Computed values

crystal & space group & system & functional & remark & result \\
\hline
one Sn atom on free-standing monolayer h-BN with a 21.8° tilt boundary of pentagons and heptagons, with B-B bonds & - & - & r2SCAN+rVV10 & this method missed its lab check & −ΔE$_{ads}$ at the most stable site, relative to the free atom 0.85 eV; penetration transition-state energy vs. free atom 5.09 eV; energy relative to bulk Sn at its deepest site 2.54 eV; transition-state energy for passing through the sheet, relative to bulk Sn 8.48 eV; energy of the lowest-energy site referenced to the adatom on the pristine sheet -0.29 eV; energy of the penetration transition state referenced to the adatom on the pristine sheet 5.64 eV \\
Sb single atom + V_Se(top) + V_Se(bottom), nearest pair, in free-standing 1T-HfSe$_2$ monolayer & - & - & r2SCAN+rVV10 & this method missed its lab check; may not be converged; the empty opening is metastable & −ΔE$_{ads}$ at the most stable site, relative to the free atom 4.55 eV; penetration transition-state energy vs. free atom -2.75 eV; energy relative to bulk Sb at its deepest site -1.76 eV; transition-state energy for passing through the sheet, relative to bulk Sb 0.04 eV; energy of the lowest-energy site referenced to the adatom on the pristine sheet -4.19 eV; energy of the penetration transition state referenced to the adatom on the pristine sheet -2.39 eV \\
one Nb atom on free-standing pristine monolayer 1H-WSe2 & - & - & HSE06+rVV10 on r2SCAN+rVV10 geometries & the same calculation in r2SCAN+rVV10 missed its lab check; a lower state that displaces an atom of the sheet isn't counted & −ΔE$_{ads}$ at the most stable site, relative to the free atom 2.61 eV \\
Mn/1H-MoTe$_2$ monolayer with one upper-face Te monovacancy (one Mn atom, no substrate) & - & - & RPBE on r2SCAN+rVV10 geometries & the same calculation in r2SCAN+rVV10 missed its lab check & −ΔE$_{ads}$ at the most stable site, relative to the free atom 3.06 eV; energy of the lowest-energy site referenced to the adatom on the pristine sheet -2.89 eV \\
cubic Cu & Fm-3m & Al_Cu–Si_Cu defect pair, supercell of 108 sites, pair distance 2.70 Å, ideal sites 2.53 Å apart, 4 shared host neighbours & PBEsol on rescaled r2SCAN geometries & the same calculation in r2SCAN missed its lab check on indium's pairs in Cu and Ag & E$_b$ (positive if bound) -0.169 eV \\
one Cr atom on free-standing monolayer 1H-NbS2 with two S vacancies, one in each face and as close as they can be & - & - & r2SCAN+rVV10 on rev-vdW-DF2 geometries & this method missed its lab check; noisy, as this method makes the sheet falsely magnetic; a lower state that displaces an atom of the sheet isn't counted & −ΔE$_{ads}$ at the most stable site, relative to the free atom 3.24 eV; energy of the lowest-energy site referenced to the adatom on the pristine sheet 0.17 eV \\
single Mg atom on freestanding pristine hexagonal bilayer SiO$_2$ & - & - & r2SCAN+rVV10 & this method missed its lab check & −ΔE$_{ads}$ at the most stable site, relative to the free atom 0.11 eV; penetration transition-state energy vs. free atom 1.21 eV; energy relative to bulk Mg at its deepest site 1.70 eV; transition-state energy for passing through the sheet, relative to bulk Mg 3.02 eV \\
single Co atom on freestanding pristine monolayer 1T-PtSe$_2$ & - & - & rev-vdW-DF2 on r2SCAN+rVV10 geometries & the same calculation in r2SCAN+rVV10 missed its lab check & −ΔE$_{ads}$ at the most stable site, relative to the free atom 2.55 eV; penetration transition-state energy vs. free atom -1.60 eV \\
single Zn atom on unsupported 1H-phase WS$_2$ monolayer with a pore left by removing one W and its full shell of six S & - & - & r2SCAN+rVV10 & this method missed its lab check; the empty opening is metastable & −ΔE$_{ads}$ at the most stable site, relative to the free atom 4.28 eV; energy relative to bulk Zn at its deepest site -2.59 eV; energy of the lowest-energy site referenced to the adatom on the pristine sheet -4.11 eV \\
one Ni atom on free-standing monolayer 1H-WSe2 with one Se vacancy in the upper face & - & - & RPBE on r2SCAN+rVV10 geometries & the same calculation in r2SCAN+rVV10 missed its lab check & −ΔE$_{ads}$ at the most stable site, relative to the free atom 3.68 eV; energy of the lowest-energy site referenced to the adatom on the pristine sheet -1.67 eV \\
one Rh atom on free-standing monolayer 1H-WS2 with two neighbouring S vacancies in the upper face & - & - & HSE06+rVV10 on r2SCAN+rVV10 geometries & the same calculation in r2SCAN+rVV10 missed its lab check & −ΔE$_{ads}$ at the most stable site, relative to the free atom 4.69 eV; penetration transition-state energy vs. free atom -0.74 eV; energy of the lowest-energy site referenced to the adatom on the pristine sheet -2.31 eV; energy of the penetration transition state referenced to the adatom on the pristine sheet 1.65 eV \\
one Li atom on free-standing pristine monolayer GaS & - & - & RPBE on r2SCAN+rVV10 geometries & the same calculation in r2SCAN+rVV10 missed its lab check & −ΔE$_{ads}$ at the most stable site, relative to the free atom 0.95 eV; penetration transition-state energy vs. free atom 0.23 eV \\